Simulation summary

formula & system & theory & remark & electron affinity [eV] \\
\hline
CdSeMoO6 & sheet, biaxial strain ε∥ = +1.5% & DFT (LDA) & - & 5.59 \\
TeMoO6 & sheet & DFT-PBEsol & doubtful & 7.98 \\
MoS2 & sheet, +4% biaxial strain in its plane & LAK & - & 5.15 \\
HfPtSe2Te2 & sheet & DFT-HSE06 & doubtful & 4.40 \\